DFT results

LAK on r²SCAN geometries gives an O atom (neighbours Ga at 1.86 Å (which has 4 O), Zn at 1.97 Å (4 O), In at 2.19 Å (5 O), In at 2.35 Å (6 O); 3.06 Å from the defect) at an O vacancy holding one H (charge 0; as H on metal; the missing O was bonded to 2 In, 1 Ga and 1 Zn; nearest metals In at 2.0 Å, In at 2.0 Å, In at 2.6 Å, In at 3.3 Å and Ga at 3.5 Å) in a-InGaZnO (In:Ga:Zn = 5:1:3) (remark: not checked against measurements; a learned potential made the glass; the structure isn't a minimum in HSE06; it may ionize in a larger cell; this form is never the stable one in HSE06) an isotropic ¹⁷O hyperfine coupling of -42.5 MHz, a principal ¹⁷O hyperfine value (smallest in size) of -34.8 MHz, a principal ¹⁷O hyperfine value (middle in size) of -35.0 MHz and a principal ¹⁷O hyperfine value (largest in size) of -57.7 MHz.
LAK on r²SCAN geometries gives an O atom (neighbours Ga at 1.82 Å (which has 3 O), Ga at 1.85 Å (4 O), In at 2.35 Å (5 O); 2.39 Å from the defect) at an O vacancy holding one H (charge 0; as H on metal; the missing O was bonded to 2 In, 1 Ga and 1 Zn; nearest metals Zn at 1.9 Å, Ga at 1.9 Å, In at 2.0 Å, In at 2.4 Å and Zn at 3.2 Å) in amorphous InGaZnO4 (cooled at 3 K/ps) (remark: not checked against measurements; a learned potential made the glass; it may ionize in a larger cell; this form is never the stable one in HSE06) an isotropic ¹⁷O hyperfine coupling of -28.5 MHz, a principal ¹⁷O hyperfine value (smallest in size) of -18.4 MHz, a principal ¹⁷O hyperfine value (middle in size) of -18.6 MHz and a principal ¹⁷O hyperfine value (largest in size) of -48.4 MHz.
LAK on r²SCAN geometries predicts that an O atom (neighbours Ga at 1.83 Å (which has 3 O), Ga at 1.86 Å (4 O), Zn at 2.05 Å (4 O); 2.79 Å from the defect) at an O vacancy (charge +1; the missing O was bonded to 1 Ga and 3 Zn; nearest metals Ga at 1.8 Å, Zn at 2.1 Å, Zn at 2.2 Å, Zn at 2.2 Å and In at 2.9 Å) in a-InGaZnO (In:Ga:Zn = 1:1:2) (remark: not checked against measurements; a learned potential made the glass; it may ionize in a larger cell; this form is never the stable one in HSE06) has an isotropic ¹⁷O hyperfine coupling of -59.2 MHz, a principal ¹⁷O hyperfine value (smallest in size) of -48.5 MHz, a principal ¹⁷O hyperfine value (middle in size) of -48.6 MHz and a principal ¹⁷O hyperfine value (largest in size) of -80.5 MHz.
LAK on r²SCAN geometries predicts that an O atom (neighbours Ga at 1.84 Å (which has 4 O), Ga at 1.85 Å (4 O), Ga at 1.96 Å (5 O); H at 2.12 Å; 2.12 Å from the defect) at interstitial H (charge 0; as unbonded H; nearest metals Ga at 2.2 Å, Ga at 2.9 Å, Ga at 3.0 Å, Ga at 3.1 Å and Ga at 3.1 Å) in amorphous In-Ga-O with In:Ga = 1:5 (remark: a learned potential made the glass; this form is never the stable one in HSE06) has an isotropic ¹⁷O hyperfine coupling of -61.6 MHz, a principal ¹⁷O hyperfine value (smallest in size) of -44.0 MHz, a principal ¹⁷O hyperfine value (middle in size) of -44.3 MHz and a principal ¹⁷O hyperfine value (largest in size) of -96.7 MHz.